Simulation summary

We ran r²SCAN+rVV10 on monoclinic C15H10O6Zn (space group P2/c, #13) and found that its electric field gradient Vzz at Zn is -5.58 ×10²¹ V/m², its Zn-site field-gradient asymmetry parameter is 0.50, its Zn NQCC (absolute value) is 16.4 MHz and its highest nuclear quadrupole resonance frequency of zinc is 4.72 MHz.